WC-type MoN (P-6m2) / mBEEF / density of states within about 0.4 eV of the Fermi level 0.552 states/eV per atom
Al3HfNi4 (R-3m), Ge on the Al site (8-fold site), substituted fraction x = 1/12 / r2SCAN+SOC / density of states within about 0.4 eV of the Fermi level 0.518 states/eV per atom
MgNSr3 (Pm-3m), O on the N site, substituted fraction x = 1/8 / MS-B86bl / density of states within about 0.4 eV of the Fermi level 0.749 states/eV per atom
Ti2MnFePt2Al2 (P-4m2), Co substituting for Fe, 1 in 4 / GGA-PBEsol / density of states within about 0.4 eV of the Fermi level 0.505 states/eV per atom / spin polarisation near the Fermi level 11.10 % / net spin moment of the cell 4.679 μB / largest spin moment on one atom 1.346 μB